Calculated properties

formula, symmetry, case, experiment, theory, remark, result
Ru2Si3 (diruthenium trisilicide), I4/mmm, in the unit cell of Ru2Al3, -, HSE06, "doubtful: a missing or small moment may come from starting with too little spin, or none", lowest optical phonon frequency at Γ (imaginary shown as negative) -64.98 1/cm
RuRhGa2, P4/mmm, -, -, BEEF-vdW, -, elastic constant C13 132.7 GPa; elastic constant C33 292.7 GPa; elastic constant C44 88.85 GPa; Voigt-Reuss-Hill Poisson ratio ν_VRH 0.299; v_L (polycrystal) 5.440 km s⁻¹; transverse sound velocity v_t of the polycrystalline aggregate 2.912 km s⁻¹
monoclinic silver(I) carbonate, -, at 4 GPa, -, r²SCAN, -, first-shell O bond distance (max.) 1.301 Å; ΔV/V_0 -6.367 %
zinc-blende gallium(III) nitride, -, "[110], [001] shear strain component = +1.5%", "unstrained GaN (cubic, F-43m): refractive index = 2.398 (at 589 nm); unstrained GaN (zinc blende, F-43m): electronic permittivity = 5.35 (single crystal, 300 K)", r²SCAN, -, lowest optical phonon frequency at Γ (imaginary shown as negative) 541.4 1/cm; one-third of the trace of the high-frequency dielectric tensor 5.507; orientationally averaged refractive index in the long-wavelength limit 2.347
Zr4Co4ZnAg, C2/m, -, -, LDA, doubtful: it includes the strain energy of another functional's geometry, ΔH_f -0.3 eV atom⁻¹
ordered MgS0.25Se0.5Te0.25, P-4m2, "ε_[110] = +1.6%, uniaxial", -, GGA-PBEsol, -, lowest optical phonon frequency at Γ (imaginary shown as negative) 47.91 1/cm; one-third of the trace of the high-frequency dielectric tensor 4.929; orientationally averaged refractive index in the long-wavelength limit 2.220
AlAs (aluminium arsenide), P4_2/mnm, "ε_[110] = -2.4%, uniaxial", "unstrained AlAs (F-43m): thermal conductivity = 84 W/(m K) (bulk, approximate value), thermal conductivity = 0.8 W/(cm K) (300 K); unstrained AlAs (sphalerite, F-43m): thermal conductivity = 84 W/(m K) (300 K)", r²SCAN, -, "lowest optical phonon frequency at Γ (imaginary shown as negative) 18.16 1/cm; average κ_L at room temperature 31.99 W m⁻¹ K⁻¹; κ_L (⊥ c, 300 K) 26.90 W m⁻¹ K⁻¹; κ_L,c(300 K) 42.18 W m⁻¹ K⁻¹; lattice thermal conductivity (κ_xx + κ_yy + κ_zz)/3 at room temperature with one isotope per element 31.99 W m⁻¹ K⁻¹"
BeZn3Te4, R3m, -, -, HSE06, -, calculated density 5.435 g cm⁻³; avg. NN distance r_NN 2.574 Å; length of lattice vector a 4.255 Å; c-axis length 41.82 Å; mean Be-site bond distance (CN = 4) 2.530 Å
TlInTe2 (thallium indium telluride), I-4m2, -, TlInTe2 (I4/mcm): band gap = 0.86 eV (indirect), evGW0@r2SCAN, -, computed E_g 1.0 eV
Hg5Se4Te, R3m, +1.2% uniaxial strain along [0001], -, GGA-PBEsol, -, lowest optical phonon frequency at Γ (imaginary shown as negative) 16.47 1/cm
CsTlCu2Br3Cl, P1, biaxially strained by +1.2% in the (001) plane, -, HSE06, -, computed E_g 3.9 eV
CaAuO2, C2/m, -, -, GGA-PBEsol, -, Debye temperature derived from elastic moduli 307.2 K
Li2MgGeS4, I-4, -, -, r²SCAN, -, average volume per atom 21 Å³ per atom
Sc2BiGaO, P4/mmm, -, -, HSE06, doubtful: the cell and its end members may not have kept one structure, excess enthalpy over a mechanical mixture of Pm-3m Sc3GaO and Pm-3m Bi3GaO -3.662 meV/atom
ordered K0.5Li0.5TaO3, Fm-3m, -, -, r2SCAN+D3(BJ), doubtful: the cell and its end members may not have kept one structure, excess enthalpy over a mechanical mixture of Pm-3m KTaO3 and Pm-3m LiTaO3 3.847 meV/atom
ZrAl2Ga, I4/mmm, -, -, PET-OMAD-S (machine-learned potential), -, bulk modulus B 100 GPa
Cs2SrCdCl6, Fm-3m, biaxially strained by -0.8% in the (110) plane, -, r²SCAN, -, average volume per atom 32 Å³ per atom
HfCr2, Fd-3m, -, -, LDA, -, average volume per atom 14 Å³ per atom
ordered Mg0.4Zn0.6S0.8Te0.2, R3m, biaxially strained by +1.5% in the (0001) plane, -, LDA, -, E(ε) − E(0) 3.621 meV/atom; direction-averaged in-plane stress σ_ip (positive for tension) 1.718 GPa
GaPbIO6, P312, biaxially strained by +0.5% in the (0001) plane, -, GGA-PBEsol, -, average volume per atom 14 Å³ per atom
GaAl5NAs5, P3m1, -, -, SevenNet-l3i5 (machine-learned potential), -, ΔH_f -0.4 eV atom⁻¹
Tl3H2Cl, Immm, at 1.5 GPa, -, CHGNet 0.3.0 (machine-learned potential), without LO-TO splitting, ω_max(Γ) 869 1/cm
Mg4TaNbN6, Cm, +2.4% biaxial strain in the (100) plane, -, r²SCAN, -, computed E_g^dir 3.314 eV
NbMo2, Cmmm, -, -, GGA-PBEsol, without LO-TO splitting, ω_max(Γ) 267 1/cm